Calculated properties

| Crystal | Case | Functional | Remark | Result |
|---|---|---|---|---|
| a shorted capacitor of tetragonal (P4mm) PbTiO3 (001) between Pt(001) electrodes | 17 cation planes thick, ending in TiO2, fcc Pt strained to fit the film, abrupt single-domain model, with Sn in place of all the outermost cations at its top interface, at the top electrode | spin-polarized r2SCAN+rVV10 on geometries relaxed without spin | the same calculation in r2SCAN+rVV10 missed its lab check; carriers spilled into the film in r2SCAN+rVV10, so barriers and fields reflect a pinned band edge, not the interface; includes any change in the interface's bonding | change in the electron barrier on polarization switching (pointing away from the electrode minus toward it) -1.79 eV |
| Cl-covered α-cristobalite SiO2(101) (Cl coverage 4.9 nm⁻²) | reaction Cl* + BuSH → SBu* + HCl (BuSH = butanethiol), in-plane cell area 1.63 nm², pressure of the gas 10 Pa | transition-state theory on r2SCAN+rVV10 | this method missed its lab check on sticking probabilities | log10 of the net rate per site in s⁻¹, ignoring competing reactions (150 °C) -14.1; log10 of the net rate per site in s⁻¹, ignoring competing reactions (250 °C) -11.6; log10 of the net rate per site in s⁻¹, ignoring competing reactions (350 °C) -9.9; log10 of the net rate per site in s⁻¹, ignoring competing reactions (450 °C) -8.7 |